Task: estimate the r²SCAN result for half-Heusler IrNbSn.
Answer: ν_VRH 0.317, longitudinal sound velocity vl (polycrystalline) 5.108 km s⁻¹, speed of sound (shear waves, polycrystal) 2.643 km s⁻¹ and Debye temperature from elastic constants 325.0 K

Q: What does HSE give for ScZr3C (space group Pm-3m)?
A: The ν_VRH is 0.275, the longitudinal sound velocity vl (polycrystalline) is 6.195 km s⁻¹, the speed of sound (shear waves, polycrystal) is 3.450 km s⁻¹ and the Debye temperature from elastic constants is 422.6 K.

Task: estimate the r²SCAN result for Al3FeMn5 (space group Fmm2, orthorhombic).
Answer: ν_VRH 0.243, longitudinal sound velocity vl (polycrystalline) 7.787 km s⁻¹, speed of sound (shear waves, polycrystal) 4.537 km s⁻¹ and Debye temperature from elastic constants 669.3 K

Q: What does HSE give for AuBa4 (space group Pm-3m, cubic)?
A: The ν_VRH is 0.260, the longitudinal sound velocity vl (polycrystalline) is 2.389 km s⁻¹, the speed of sound (shear waves, polycrystal) is 1.361 km s⁻¹ and the Debye temperature from elastic constants is 116.5 K.

Q: What does GGA-PBEsol give for IrTa7 (space group Pm-3, cubic)?
A: The ν_VRH is 0.322, the longitudinal sound velocity vl (polycrystalline) is 4.532 km s⁻¹, the speed of sound (shear waves, polycrystal) is 2.324 km s⁻¹ and the Debye temperature from elastic constants is 299.5 K.

Task: estimate the GGA-PBEsol result for CHf2Te (space group R-3m, rhombohedral).
Answer: ν_VRH 0.249, longitudinal sound velocity vl (polycrystalline) 4.773 km s⁻¹, speed of sound (shear waves, polycrystal) 2.759 km s⁻¹ and Debye temperature from elastic constants 352.4 K

Task: estimate the BEEF-vdW result for Ca3SiO5 (space group P-43m).
Answer: ν_VRH 0.322, longitudinal sound velocity vl (polycrystalline) 7.041 km s⁻¹, speed of sound (shear waves, polycrystal) 3.611 km s⁻¹ and Debye temperature from elastic constants 497.9 K

Q: What does rVV10 give for Ga2O6SnZn (space group P-3m1, trigonal)?
A: The ν_VRH is 0.274.

Task: estimate the GGA-PBEsol result for ordered Hf0.5Zr0.5Ga (space group Amm2, orthorhombic).
Answer: ν_VRH 0.257, longitudinal sound velocity vl (polycrystalline) 4.979 km s⁻¹, speed of sound (shear waves, polycrystal) 2.848 km s⁻¹ and Debye temperature from elastic constants 356.6 K

Q: What does GGA-PBEsol give for KVCl6 (space group F-43m)?
A: The ν_VRH is 0.355, the longitudinal sound velocity vl (polycrystalline) is 2.432 km s⁻¹, the speed of sound (shear waves, polycrystal) is 1.153 km s⁻¹ and the Debye temperature from elastic constants is 128.1 K.

Task: estimate the PET-OMAD-S (machine-learned potential) result for Sr2Ge (distrontium germanide) (space group Fm-3m, cubic).
Answer: ν_VRH 0.281, longitudinal sound velocity vl (polycrystalline) 3.251 km s⁻¹, speed of sound (shear waves, polycrystal) 1.794 km s⁻¹ and Debye temperature from elastic constants 180.2 K

Task: estimate the GGA-PBEsol result for RuZn6 (space group Fm-3m, cubic).
Answer: ν_VRH 0.301, longitudinal sound velocity vl (polycrystalline) 4.984 km s⁻¹, speed of sound (shear waves, polycrystal) 2.661 km s⁻¹ and Debye temperature from elastic constants 361.4 K

Task: estimate the r²SCAN result for CSiZr3 (space group Pm-3m, cubic).
Answer: ν_VRH 0.425, longitudinal sound velocity vl (polycrystalline) 5.520 km s⁻¹, speed of sound (shear waves, polycrystal) 1.998 km s⁻¹ and Debye temperature from elastic constants 258.6 K

Q: What does HSE give for Al6Ga2GdLa (space group Amm2, orthorhombic)?
A: The ν_VRH is 0.352, the longitudinal sound velocity vl (polycrystalline) is 4.738 km s⁻¹, the speed of sound (shear waves, polycrystal) is 2.266 km s⁻¹ and the Debye temperature from elastic constants is 278.6 K.

Task: estimate the GGA-PBEsol result for K3TeO4Cl (space group P-43m).
Answer: ν_VRH 0.285, longitudinal sound velocity vl (polycrystalline) 3.766 km s⁻¹, speed of sound (shear waves, polycrystal) 2.064 km s⁻¹ and Debye temperature from elastic constants 242.0 K

Task: estimate the LDA result for Ba2O6ScTi (space group Fm-3m, cubic).
Answer: ν_VRH 0.271, longitudinal sound velocity vl (polycrystalline) 6.918 km s⁻¹, speed of sound (shear waves, polycrystal) 3.877 km s⁻¹ and Debye temperature from elastic constants 546.9 K